First-principles data

Within HSE06, a neutral carbon-site vacancy (V_C) in ScMnCo2C (P2/m) (30-atom supercell) is found to have an electronic density of states near the Fermi level (within about 0.4 eV) of 0.170 states/eV per atom, a spin polarisation in the vicinity of the Fermi level of 19.39 %, a net spin magnetic moment per cell of 34.69 μB and a maximum local spin moment of 3.323 μB.
Within r2SCAN+rVV10, cobalt substituting for nickel (Co_Ni) in MnNiZn6 (P4/mmm) (site fraction 1/4) is found to have an electronic density of states near the Fermi level (within about 0.4 eV) of 0.340 states/eV per atom, a spin polarisation in the vicinity of the Fermi level of -14.54 % and a maximum local spin moment of 3.599 μB.
Ba6GaBiSb (P-6) was studied in MS-PBEl, where its electronic density of states near the Fermi level (within about 0.4 eV) equals 0.968 states/eV per atom.
Within optB88-vdW, molybdenum substituting for hafnium (Mo_Hf) (13-fold site) in Hf6CoGa2 (P-62m) (16.7% Mo substitution) is found to have an electronic density of states near the Fermi level (within about 0.4 eV) of 0.944 states/eV per atom.
Within HSE06, As substituting for P (9-fold site) in MgCo6P4 (P-6m2) (1 in 12) (remark: doubtful: the cell isn't fully relaxed) is found to have an electronic density of states near the Fermi level (within about 0.4 eV) of 0.366 states/eV per atom.
ZrPdAl5 (P4/mmm) was studied in mBEEF, where its electronic density of states near the Fermi level (within about 0.4 eV) equals 0.369 states/eV per atom.
Within PBEsol, a neutral vanadium-site vacancy (v_V) in V2MoB6 (P6/mmm) (54-atom supercell) is found to have an electronic density of states near the Fermi level (within about 0.4 eV) of 0.400 states/eV per atom.
A neutral silver antisite on the gold site (Ag_Au) (next to 2 Pd and 6 Sn) in Pd3Au4AgSn8 (P-3m1) (48-atom supercell) was studied in HSE06, where its electronic density of states near the Fermi level (within about 0.4 eV) equals 0.297 states/eV per atom.